First-principles data

| Crystal | Theory | Result |
|---|---|---|
| orthorhombic VB(001) on tetragonal AgLaOS(102) | r2SCAN+rVV10 | shortest interfacial contact distance 1.89 angstrom; interface dipole 1.10 eV |
| orthorhombic Cu3Sn(001) on cubic BaO(100) | r2SCAN+rVV10 | shortest interfacial contact distance 2.14 angstrom; interface dipole 2.69 eV |
| Cmcm ZrSi(010) on R-3c Ga2O3(10-11) | r2SCAN+rVV10 | shortest interfacial contact distance 1.71 angstrom; interface dipole -0.30 eV |
| hexagonal Tb(10-11) on rhombohedral SrZrN2(10-14) | r2SCAN+rVV10 | shortest interfacial contact distance 2.24 angstrom; interface dipole 1.17 eV |
| orthorhombic V3B4(110) on tetragonal ScVO4(100) | r2SCAN+rVV10 | shortest interfacial contact distance 1.50 angstrom; interface dipole -0.25 eV |
| Pnma PtSi(101) on Pnma Sn2S3(101) | r2SCAN+rVV10 | shortest interfacial contact distance 2.52 angstrom; interface dipole 0.65 eV |
| tetragonal ZnSnP2(100) on tetragonal ZnSnAs2(100), fit 2 | r2SCAN+rVV10 | shortest interfacial contact distance 2.33 angstrom |
| P63/mmc Tm(0001) on F-43m GaN(110) | r2SCAN+rVV10 | shortest interfacial contact distance 2.12 angstrom; interface dipole -1.37 eV |
| cubic VH2(110) on cubic Gd2O3(110) | r2SCAN+rVV10 | shortest interfacial contact distance 1.93 angstrom; interface dipole 1.86 eV |
| tetragonal Ir3Si(101) on monoclinic Y2Si2O7(110) | r2SCAN+rVV10 | shortest interfacial contact distance 1.79 angstrom; interface dipole 0.92 eV |
| Pm-3m ZrIr3(110) on R3m BaTiO3(11-20) | r2SCAN+rVV10 | shortest interfacial contact distance 2.03 angstrom; interface dipole 0.41 eV |
| Fm-3m Al(111) on C2/c SrGeO3(10-1) | r2SCAN+rVV10 | shortest interfacial contact distance 1.82 angstrom; interface dipole 0.85 eV |
| hexagonal Cr2AlC(0001) on hexagonal BeO(11-20) | r2SCAN+rVV10 | shortest interfacial contact distance 2.07 angstrom; interface dipole 1.45 eV |
| cubic C(111) on trigonal SrMg2Bi2(10-11) | r2SCAN+rVV10 | shortest interfacial contact distance 2.28 angstrom |
| hexagonal Zn(0001) on orthorhombic YF3(010) | r2SCAN+rVV10 | shortest interfacial contact distance 2.66 angstrom; interface dipole 0.36 eV |
| fluorite-type NiSi2(110) on cubic RbCaF3(110) | r2SCAN+rVV10 | shortest interfacial contact distance 1.73 angstrom; interface dipole 1.10 eV |
| Fm-3m YB12(110) on P-4m2 CdZnTe2(100) [zincblende (110)] | r2SCAN+rVV10 | shortest interfacial contact distance 2.28 angstrom; interface dipole -1.17 eV |
| L12 ScRh3(100) on tetragonal HfO2(001) | r2SCAN+rVV10 | shortest interfacial contact distance 2.02 angstrom; interface dipole 0.34 eV |
| cubic LaPd3(111) on tetragonal Ba2TiSi2O8(100) | r2SCAN+rVV10 | shortest interfacial contact distance 2.31 angstrom; interface dipole 0.71 eV |
| hexagonal Pd2Si(10-10) on orthorhombic CrSBr(001) | r2SCAN+rVV10 | shortest interfacial contact distance 2.69 angstrom; interface dipole -0.74 eV |
| cubic TaC(100) on rhombohedral RbDyS2(11-20) | r2SCAN+rVV10 | shortest interfacial contact distance 2.67 angstrom; interface dipole 0.75 eV |
| cubic CoSi(100) on hexagonal CaAgAs(10-10) | r2SCAN+rVV10 | shortest interfacial contact distance 2.40 angstrom; interface dipole 0.82 eV |
| cubic NiMnSb(111) on rhombohedral KDyS2(0001) | r2SCAN+rVV10 | shortest interfacial contact distance 3.68 angstrom; interface dipole 2.04 eV |
| hexagonal Pt2B(10-10) on cubic ZnGa2O4(111) | r2SCAN+rVV10 | shortest interfacial contact distance 1.34 angstrom; interface dipole 2.41 eV |
| hexagonal Sm(0001) on zinc-blende ZnTe(110) | r2SCAN+rVV10 | shortest interfacial contact distance 2.89 angstrom; interface dipole -0.73 eV |
| bcc W(110) on pyrochlore Ca2Nb2O7(110) | r2SCAN+rVV10 | shortest interfacial contact distance 2.00 angstrom; interface dipole 1.72 eV |
| cubic LaZn(100) on cubic GeTe(100) | r2SCAN+rVV10 | shortest interfacial contact distance 2.48 angstrom; interface dipole -0.23 eV |
| P-6m2 WC(10-11) on Pnma MgB4(100) | r2SCAN+rVV10 | shortest interfacial contact distance 1.62 angstrom |
| P63/mmc Ti2AlN(0001) on P-4m2 InGaSb2(100) [zincblende (110)] | r2SCAN+rVV10 | shortest interfacial contact distance 2.52 angstrom; interface dipole 0.61 eV |
| Cmcm CrB(010) on P21/c As2Se3(010) | r2SCAN+rVV10 | shortest interfacial contact distance 2.18 angstrom; interface dipole -0.61 eV |
| MAX-phase Ti2AlN(0001) on tetragonal TeO2(110) | r2SCAN+rVV10 | shortest interfacial contact distance 1.79 angstrom; interface dipole 0.72 eV |
| B2 VTc(111) on rhombohedral Ca2PI(0001) | r2SCAN+rVV10 | shortest interfacial contact distance 2.81 angstrom; interface dipole -0.14 eV |